First-principles data

Calculations on Al9NiRu2Cu4 (P4mm, tetragonal) with optB86b-vdW yield a density of states within about 0.4 eV of the Fermi level of 0.285 states/eV per atom.
With PET-OMat-S (machine-learned potential), we obtain for InHg2AgSe2S2 (Fmm2, orthorhombic) a volume of 28 Å³/atom.
With r2SCAN, we obtain for Al6CoRu4Fe (Amm2, orthorhombic) (remark: not the ground state) a density of states within about 0.4 eV of the Fermi level of 0.528 states/eV per atom, a spin polarisation near the Fermi level of -37.82 % and a largest spin moment on one atom of 2.518 μB.
Calculations on RuCuAl2 (Imm2) with PBEsol yield a formation energy of -0.3 eV/atom.
Calculations on Cr2Ti3C2N3 (I4mm, tetragonal) with LDA yield a density of states within about 0.2 eV of the Fermi level of 0.515 states/eV per atom, a spin polarisation near the Fermi level of 8.12 % and a largest spin moment on one atom of 2.146 μB.
With HSE06, we obtain for Al5InAs5Sb (Cm, monoclinic) (+1.6% [010] uniaxial strain) a calculated smallest direct gap of 1.759 eV, an energy relative to the unstrained cell of 1.970 meV/atom and a uniaxial stress, positive in tension of 1.605 GPa.
With rVV10, we obtain for C16H22O8 (P-1, triclinic) (at p = 1 GPa) (remark: doubtful: the cell isn't fully relaxed) a lowest optical phonon at the zone centre (negative if imaginary) of 59.12 cm⁻¹.
Calculations on AlGa4Co5 (P4/mmm, tetragonal) with PET-OMat-S (machine-learned potential) yield a shear modulus (Hill average) of 66.06 GPa, a Young's modulus (Hill average) of 175.7 GPa, an elastic constant C11 of 211.9 GPa, an elastic constant C12 of 152.7 GPa, an elastic constant C13 of 150.3 GPa and an elastic constant C33 of 215.6 GPa.